crystal; space group; case; theory; result
Pd₃In₇; Im-3m; hafnium substituting for indium (Hf_In) (7-fold site), 1 in 28; r2SCAN+D3(BJ); average DOS within approximately ±0.4 eV of the Fermi level 0.240 states/eV per atom
Cr₂TeO₆; P4₂/mnm; (001) slab, 9.1 Å film; r2SCAN meta-GGA; calculated band gap Eg 1.41 eV